Q: What does MACE-MPA-0+D3(BJ) (machine-learned potential) give for Co at the Ge position (CoGe) in GeS2 in P4_2/nmc (1 in 8)?
A: The substitution energy E_sub is 1.49 eV.

Q: What does PBEsol give for ordered Ga0.125Al0.875P0.875As0.125 in Cm?
A: The formation enthalpy is -0.54 eV/atom.

Q: What does PET-MAD-S 1.6 (machine-learned potential) give for PbBa2F6 in Immm?
A: The Hill shear modulus is 25.74 GPa, the isotropic Young's modulus in the Voigt–Reuss–Hill (VRH) scheme is 68.37 GPa, the ν (Hill average) is 0.328, the longitudinal sound velocity v_l (polycrystalline) is 4.168 km/s, the polycrystalline transverse sound velocity is 2.109 km/s and the Debye temperature Θ_D from the average sound velocity is 263.8 K.

Q: What does PET-OMAD-S+D3(BJ) (machine-learned potential) give for Al2AgLiS4 in I-4?
A: The Hill shear modulus is 20.58 GPa, the isotropic Young's modulus in the Voigt–Reuss–Hill (VRH) scheme is 55.59 GPa, the C11 is 81.64 GPa, the C12 is 52.13 GPa, the C13 is 54.09 GPa and the C33 is 75.78 GPa.

Q: What does sX-LDA give for the (110) surface of Pb3S2Br2 in C2/m (8.0 Å film)?
A: The ionisation energy is 6.10 eV.

Task: estimate the WC result for In substituting for Zn in UNi4Zn in F-43m (1 in 4).
Answer: near-Fermi-level density of states (DOS, window half-width ≈ 0.4 eV) 1.518 states/eV per atom

Q: What does WC give for Sc4AsTe2Se2 in C2/m?
A: The near-Fermi-level density of states (DOS, window half-width ≈ 0.4 eV) is 0.380 states/eV per atom.

Q: What does r2SCAN give for Rb at the Ba position (RbBa) in La2BaS4 in I-42d (1 in 4)?
A: The lattice constant a is 8.957 Å, the c is 8.985 Å, the doped-site bond distance d_avg, averaged over the 8 nearest neighbours is 3.246 Å and the relative variation of the volume per atom is 0.064 %.

Q: What does HISS give for a neutral O vacancy defect (VO) (next to 1 Te) in Rb2TeO4 in I4/mmm (35-atom cell)?
A: The computed widest gap in the density of states around E_F is 3.801 eV and the computed occupied-unoccupied gap is 3.801 eV.

Task: estimate the HSE06 result for the CaLi2I4 (110) surface in C2/m (17.3 Å film).
Answer: CBM depth below vacuum 2.20 eV

Task: estimate the HSE12s result for Al at the Zn position (AlZn) (site 1 of 2) in Zn4LaMg8 in I4/mmm (1 in 16) (remark: doubtful).
Answer: near-Fermi-level density of states (DOS, window half-width ≈ 0.4 eV) 0.278 states/eV per atom

Task: estimate the HSE06 result for Al3CuNi in R3m (remark: doubtful: it includes the strain energy of another functional's geometry).
Answer: formation enthalpy -0.24 eV/atom